With DD-r2SCANH with spin-orbit coupling, we obtain for AcLaO₂Te (P3m1, trigonal) a DD-r2SCANH minimum direct gap minus fundamental gap of 0.13 eV.
With r2SCAN+rVV10, we obtain for Al₂MgSiP₄ (I-4, tetragonal) a heat of formation of -0.6 eV per atom.
With HSE06, we obtain for the manganese platinum oxide MnPt₃O₈ (P2/m, monoclinic) a heat of formation of -0.7 eV per atom.
With r2SCANh, we obtain for Ba₂TiTa₂O₁₂B₂ (R-3, rhombohedral) a heat of formation of -3.2 eV per atom.
Calculations on TiV5O8 (Cm) with r2SCAN+U yield a modulus of rigidity of 61 GPa and an E of 165 GPa.
With PBEsol, we obtain for the tantalum tungsten nitride TaWN₂ (P-6m2, hexagonal) a calculated band gap of 0.0 eV.
Calculations on the (12-1) facet of neodymium lutetium scandium oxide NdLuSc₂O₆ (P2₁/m, monoclinic) with r2SCAN yield a surface energy per unit area of 1.4 J m⁻².
Calculations on the indium sulfide InS (Pnnm, orthorhombic) with r2SCAN yield a crystal density of 4.91 g/cm^3, an energy above the lowest-energy combination of other phases of -37 meV/atom and a crystal binding energy relative to isolated atoms of 3.38 eV per atom. Experimentally, InS (Pnnm) has a density of 5.18 g/cm³.
Calculations on the Ca-Au compound CaAu₂ (Imma, orthorhombic) with PBEsol yield a heat of formation of -0.7 eV per atom.
Calculations on half-Heusler NiScSb (temperature: 300, bands: hse06, carriers: holes, doping: 19) with phonons at Γ and the response to a field (r2SCAN) yield a relative permittivity εr (static, AMSET input) of 20.7 and an effective polar optical phonon energy ħω_po of 31 meV.
Calculations on Fe2MnGa (P4/mmm) with r2SCAN yield a crystal density of 7.78 g/cm^3, an energy above the lowest-energy combination of other phases of 30 meV/atom, a crystal binding energy relative to isolated atoms of 3.96 eV per atom and a Fermi-level density of states of 0.57 per eV per atom.
With the bands' velocities (r2SCAN, with PBEsol's spin-orbit correction), we obtain for TiSiTe (P-3m1, trigonal) a r2SCAN plasma energy including any spin-orbit correction of 2.54 eV.
Calculations on the (10-1) facet of ZnMgSi₂N₄ (P2₁, monoclinic) with r2SCAN yield a surface energy per unit area of 2.2 J m⁻².
With r2SCAN, we obtain for the (101) surface of BaPb2Si3O9 (C2/c) a surface energy per unit area of 0.6 J m⁻².
Calculations on the scandium zirconium nitride ScZr₂N₃ (P-3m1, trigonal) with r2SCAN yield an average volume per atom of 12 Å³/atom.
With r2SCAN, we obtain for the Na-Pd-Au compound Na₄PdAu₃ (Im-3m, cubic) a crystal density of 8.28 g/cm^3, an energy above the lowest-energy combination of other phases of 152 meV/atom, a crystal binding energy relative to isolated atoms of 2.51 eV per atom and a Fermi-level density of states of 0.22 per eV per atom.